DFT results

NH2 adsorbed on Mo(110) in the presence of 1.7 preadsorbed ethylbenzene molecules per nm² (1.75 nm² cell, PhEt: ethylbenzene) was studied in r2SCAN+rVV10//rev-vdW-DF2 (remark: the same calculation in rev-vdW-DF2 missed its lab check on clean surfaces; the search may have missed a lower arrangement of the layer), where its formation energy relative to NH3(g) and H2(g) equals -1.18 eV.

Zn_Si in α-quartz SiO2 [P3_221, #154] (charge -2) was studied in DFT (r2SCAN) (remark: such values missed their lab check; the frozen core may make Si's shifts 10 to 20% too large), where its Si 2p ΔBE (initial state, defective minus perfect crystal, 4-atom average at 3.1 Å from the defect center) equals -2.52 eV.

the gas-phase reaction Ti(NHEt)(NMe2)3 → Ti(NH2)(NMe2)3 + C2H4 was studied in PBE0-D3(BJ), where its imaginary frequency of the transition state (absolute value) equals 1053 cm⁻¹, its d(C-H) of the breaking bond in the transition state equals 1.704 Å, its d(N-C) of the breaking bond in the transition state equals 1.541 Å and its dTS(N-H), forming bond equals 1.153 Å.

a shorted FeCAP made of (001)-oriented Pca21 HfO2 and (111)-oriented, nitrogen-terminated TaN electrodes (8 cation planes thick, rock-salt TaN strained to fit the film, abrupt single-domain model, polarization counted from cubic fluorite) was studied in r2SCAN+rVV10 (remark: this method missed its lab check; an electrode reconstructed; includes any change in the interface's bonding), where its Φn(P away from electrode) − Φn(P toward electrode) equals -1.51 eV, its thick-film-scaled ΔΦB for electrons (P away from electrode − P toward electrode) equals -1.08 eV and its effective screening length of the metal–ferroelectric interface equals -0.087 Å.

gaseous HfCl3(O2CH)⁺ (doublet, cation of: trichloro(formato)hafnium) was studied in ωB97X-D3(BJ), where its largest angle subtended at Hf by Cl and O equals 134 deg and its O–Hf–O interatomic angle equals 62 deg.

gaseous ZnF2 (name: zinc difluoride) was studied in ωB97X-D3(BJ), where its q_Hirshfeld(Zn) equals 0.72 e and its Hirshfeld charge per F atom equals -0.36 e.

Within HSE06 on r2SCAN geometries, an O atom (bonded to 1 In and 2 Ga at 1.87 to 2.07 Å) in low-density a-InGaZnO4 (ρ = 5.53 g/cm³) (defect-free, quenched sample 5) (remark: such values missed their lab check; a learned potential made the glass) is found to have a ¹⁷O quadrupolar coupling constant C_Q of 5.54 MHz.

Within ωB97M-V/C-PCM//B3LYP-D4 with no outer waters, the ligand exchange reaction [Fe(H2O)6]³⁺ + C5H8NO2⁻ → [Fe(C5H9NO2)(OH)(H2O)4]²⁺ + H2O in water (ligand, in any protonation state: L-prolinate) (remark: the same calculation in ωB97M-V/SMD missed its lab check) is found to have a log₁₀ K_bind (25 °C) of 38.5.

Within DFT (LDA), polar orthorhombic (Pca21) ZrO2 with Mg on 3.12% of the cation sites and compensating vacancies on 1.56% of the O sites ((001) film at +1% biaxial strain, one quasi-random Zr31MgO63 cell, lowest unconstrained path found for polarization reversal in 32 formula units) (remark: not checked against measurements; the path passes a structure below both polar states; its saddle is one of uniform reversal) is found to have a polarization switching barrier of 32.7 meV per formula unit.

Mg_C in 3C-SiC (charge +4, Mg relaxed off the site, like an interstitial beside a vacancy, no free-carrier scattering, 1e20 defects/cm³) was studied in PBEsol (partly with r2SCAN force constants) + T-matrix and Boltzmann transport (remark: the same calculation in r2SCAN missed its lab check on dopants that give free carriers; the defect's scattering is probably a little low; may not be converged in the phonon mesh; from a small supercell, whose images affect the defect strongly), where its κL (300 K, boundary MFP 20 nm) equals 25.8 W/m·K, its κL (300 K, boundary MFP 100 nm) equals 49.9 W/m·K and its κL (300 K, boundary MFP 1000 nm) equals 75.9 W/m·K.

Within LC-ωPBE-D3(BJ)/SMD//B3LYP-D4, the aqueous cleavage of the Si-C bond of Si(OSiH3)2(OH)-CH3 (a cluster model of a low-k organosilicate) by acid hydrolysis with H3O⁺ (3 further explicit waters, etchant at 1 mol/L, dissociative path) (remark: this method missed its lab check; the change with temperature is unreliable; probably too high, as the hydronium must stay beside the bond) is found to have a log10 of the Eyring rate constant per bond (s⁻¹) at 80 °C and 1 M etchant of -17.5 and a log10 of the Eyring rate constant per bond (s⁻¹) at 160 °C and 1 M etchant of -13.7.

Sn_Al in Al7BN8 [Cm, #8] (an ordered alloy, on the 4b site with 4 N neighbours at a mean 1.90 Å) was studied in hybrid DFT (HSE06) (remark: a charge may not be stable; this method missed its lab check on levels), where its ZPL energy for hole capture by the 0 charge state equals 3.82 eV, its reorganization energy for hole capture by the q = 0 defect equals 1.26 eV, its avg. phonon energy (h⁺ capture at q = 0) equals 76 meV, its lower-bound Huang-Rhys factor for capture of a hole by the defect with charge 0 equals 16.7, its ΔEb (classical, nonradiative hole capture, q = 0) equals 1.29 eV and its free-to-bound emission peak (radiative hole capture, initial q = 0) equals 2.56 eV.

Within r2SCAN-D4//ωB97X-D3(BJ), the reaction SbHF2(g) + e⁻ → SbF2⁺(g) + H⁻(g) + e⁻ (remark: not checked against measurements) is found to have a minimum energy thermochemically required for the reaction at 0 K of 10.65 eV.

Within DFT (r2SCAN), an O atom (of a hydroxyl; neighbours Zn at 1.98 Å (which has 4 O), Zn at 2.09 Å (4 O), Zn at 2.13 Å (5 O); H at 1.026 Å; 1.03 Å from the defect) at interstitial H (charge +1; as a hydroxyl; nearest metals Zn at 2.3 Å, Zn at 2.3 Å, Zn at 2.5 Å, Zn at 2.5 Å and In at 2.6 Å) in amorphous In-Zn mixed oxide with a molar In-to-Zn ratio of 1:3 (remark: not checked against measurements; a learned potential made the glass; without the cell's charged background, about 0.2 eV higher per unit of positive charge; with the core hole its sign may differ) is found to have an O 1s XPS binding energy shift (initial-state approximation) referenced to the mean of all O sites in the defect-free film of 0.40 eV and an initial-state oxygen 1s core-electron binding energy minus that of the same atom without the defect of 0.77 eV.

Within rev-vdW-DF2, a single H adatom on bare tetragonal W2N(001), of the β-Mo2N type (remark: not checked against measurements; the surface is metastable, as it has a lower form) is found to have an Ead, free-atom reference (negative for exothermic adsorption) of -3.029 eV.

Within rev-vdW-DF2, an ordered monolayer of the phosphonic acid C6H7O3P (R-PO(OH)2 → RPO3* + H2, R = phenyl) on clean W(110) (4.72 molecules per nm², 2 per cell) is found to have an average number of bonds anchoring the adsorbate to the surface of 3 per molecule and a mean molecule–substrate oxygen–tungsten bond distance of 2.05 Å.